DFT results

- amorphous SiO2 with a surface F coverage of 4.1 nm⁻², etch step (*O)2SiF2 + CF4(g) → (*O)SiF3 + *OCF3 (CF4 breaking the Si-O back bond; once the site has reacted with 1 HF), reacting Si: initial d(Si-F) = 1.56, 1.57 Å, d(Si-O) = 1.60, 1.60 Å, 1.60 Å bond broken, 1.45 nm² supercell: RPBE//r²SCAN+rVV10 (remark: r2SCAN+rVV10 missed its lab check on barriers; one patch of a glass that a learned potential made; one site of one small amorphous model; the surface is metastable, as it has a lower form) intrinsic activation barrier (referenced to the adsorbed reactants) 3.51 eV, transition-state energy minus the sum of the isolated reactant energies 3.73 eV, reverse barrier height 3.23 eV, effective activation energy Ea,eff (greatest rise from any state to any later state) 3.73 eV
- amorphous In-Zn oxide (In:Zn = 1:2), O atom (bonded to 1 In and 3 Zn at 2.01 to 2.13 Å), defect-free, quenched sample 7: HSE06 on r²SCAN geometries (remark: such values missed their lab check; a learned potential made the glass) ¹⁷O quadrupole coupling constant (C_Q) -1.57 MHz
- TiN(111) with NH adsorbed at 100% of the lattice positions that the next N atoms would occupy, F atom (bonded to Ti of the surface; accepting an H bond from N; one of 2 alike) of reacted SF6 (split into F4S (with no bond to the surface) and 2 × F (on Ti)), areal coverage of 1.08 per square nanometer: RPBE ΔSCF on r²SCAN+rVV10 geometries (remark: not checked against measurements; an idealized termination; other products may be lower) ΔBE(F 1s) vs. F bonded to S in SF6(g) (adsorbate-free surface work function Φ added) -8.34 eV
- SiCl4 on Si-terminated NbSi2(10-12) with a preadsorbed CH3 density of 6.5 × 10¹⁴ cm⁻², A = 1.53 nm²: rev-vdW-DF2 (remark: the surface itself rearranges; may include a further rebuilding of the surface) Bader net charge Q_ads -0.01 e, ΔWF on adsorption -0.01 eV, wavenumber of the stiffest harmonic adsorbate mode 593 cm⁻¹
- RuTi in Pm-3m, F at a vacancy trap on the Ru sublattice, F adjacent to 1 Ru and 4 Ti: RPBE on rescaled r²SCAN geometries (remark: not checked against measurements) Eb of interstitial F to the vacancy (no ZPE, Eb > 0 for attraction) 3.35 eV, Eb(F–vacancy) for interstitial F (positive = bound, incl. r²SCAN ZPE) 3.35 eV
- antiferrodistortive SrTiO3, technetium substitutional on titanium (TcTi), charge +2, spin 1/2, about C1 symmetry, nucleus: O with 1 Tc at 1.88 Å, 1 Ti at 2.10 Å and 2 Sr at 2.75 to 2.76 Å, 1.88 Å from the atom with the most spin: HSE (remark: some of the distortion may be the host's own) ¹⁷O isotropic hyperfine coupling constant -5.85 MHz, anisotropic part b of the ¹⁷O hyperfine interaction (A∥ = a_iso + 2b) -16.0 MHz, local spin population from Voronoi analysis 0.095 electrons, s-projected spin magnetization within the atom's PAW sphere 0.001 electrons, PAW-sphere p spin population of the atom 0.069 electrons
- amorphous InGaZnO4 (cooled at 3 K/ps), Ga atom (bonded to 4 O; 3.54 Å from the defect) at an O vacancy holding one H (charge +1; as H on metal; the missing O was bonded to 1 In, 1 Ga and 1 Zn; nearest metals Ga at 1.9 Å, Zn at 1.9 Å, In at 2.2 Å, Ga at 3.5 Å and Ga at 3.5 Å): r²SCAN (remark: not checked against measurements; a learned potential made the glass; without the cell's charged background, about 0.2 eV higher per unit of positive charge; with the core hole its sign may differ) Ga 1s binding energy shift in the initial-state approximation, relative to the Ga mean in the pristine film -0.06 eV, initial-state Ga 1s core-level binding energy shift relative to the same atom in the defect-free structure 0.05 eV
- 4H-SiC in P6_3mc, interstitial molybdenum atom (Mo_i), 4H polytype, charge +3, spin 3/2, about C3v symmetry, nucleus: Si with 4 C at 1.87 to 1.88 Å, 3.97 Å from the atom with the most spin, mean of 3 alike: PBEsol on HSE06 geometries (remark: the ground state is unsure) local spin population from Voronoi analysis 0.014 electrons
- reaction of the HF2⁻ anion with Si(NH2)3–NHBH2 (model compound for SiBN) that cleaves the Si–N linkage in water, associative pathway, 3 additional explicit waters, etchant concentration 1 mol/L: LC-ωPBE-D3(BJ)/SMD//B3LYP-D4 (remark: this method missed its lab check; probably overstates the barrier, as another protonated group would leave first; ωB97M-V's Si-N barriers are far below those from measured etch rates) Gibbs free energy of activation ΔG‡ at 25 °C for the greatest climb from the reactants or any previously reached minimum (whether or not on the path) 76.9 kJ/mol, base-10 logarithm of the per-bond Eyring rate in s⁻¹ at 25 °C and an etchant concentration of 1 mol L⁻¹ -0.7
- amorphous InGaZnO_x (In/Ga/Zn molar ratio 1/4/1), H atom (of a hydroxyl; nearest O at 0.984 and 1.92 Å; its O has Ga at 1.95 Å (which has 4 O), Zn at 2.23 Å (5 O), In at 2.42 Å (5 O)) at an O vacancy holding two H (charge +2; as one H on metal and a hydroxyl; the missing O was bonded to 1 In, 1 Ga and 1 Zn; nearest metals Ga at 2.0 Å, In at 2.2 Å, Zn at 2.2 Å, Ga at 3.2 Å and Ga at 3.8 Å): r²SCAN (remark: such values missed their lab check, which had only other elements; a learned potential made the glass) ²H quadrupole coupling constant C_Q 0.236 MHz, EFG asymmetry parameter η 0.04
- polar orthorhombic (Pca21) Hf0.5Zr0.5O2 with Zn on 6.25% of the cation sites and W on 6.25% of the cation sites, stress-free, one quasi-random Hf14Zr14Zn2W2O64 cell, uniform polarization reversal with the polar and spacer layers swapping roles: GGA-PBEsol (remark: the same calculation in r2SCAN+rVV10 missed its lab check; another path to the same state is lower; real films switch at far lower fields) intrinsic coercive field from max. dE/dP along the path, forward switching 12.9 MV/cm, backward intrinsic coercive field (maximum-slope estimate from the switching path) 11.4 MV/cm
- the reaction Rh(CH2CHCH2)* → Rh* + CH2CHCH2* on Al/Rh-terminated RhAl(110) precovered with 3.0 Cl per nm², 1.01 nm² cell: r²SCAN+rVV10//rev-vdW-DF2 (remark: the same calculation in rev-vdW-DF2 missed its lab check on clean surfaces' barriers; DFT didn't follow the whole path) reverse reaction barrier with respect to separately adsorbed products 1.01 eV, TS energy shift, covered minus clean surface, gas-referenced 0.10 eV
- sigma-5 (210)[001] symmetric tilt grain boundary in fcc Au with O impurity, A = 0.76 nm² per solute: r²SCAN (remark: this method missed its lab check) segregation energy from interstitial solution in bulk gold to the energetically most favourable site (negative if bound) -0.54 eV
- HfZrO4 in Pc, tantalum substitutional on hafnium next to an interstitial hydrogen atom (Ta_Hf–H_i), net magnetization 0 μB (q = 0), 1 μB (q = -1), metastable geometry for q = -1: HISS (remark: such barriers missed their lab check, and real ones can be far lower) Marcus barrier for electron capture in charge state 0 0.01 eV
- zinc-blende GaAs, chromium substitutional on gallium (CrGa), charge -1, spin 2, about Cs symmetry, nucleus: As with 3 Ga at 2.41 to 2.44 Å and 1 Cr at 2.48 Å, 2.48 Å from the atom with the most spin: HSE quadrupole coupling constant e²qQ/h of ⁷⁵As -86.4 MHz, EFG asymmetry parameter η 0.01, local spin population from Voronoi analysis -0.051 electrons, s-projected spin magnetization within the atom's PAW sphere -0.008 electrons, PAW-sphere p spin population of the atom -0.055 electrons, d-projected spin magnetization within the atom's PAW sphere 0.008 electrons
- Ni2Al3 in P-3m1, He migration by the interstitial mechanism: r²SCAN (remark: not checked against measurements) migration barrier for 3D diffusion without ZPE correction 3.95 eV, 3D migration energy barrier Em with zero-point correction 3.93 eV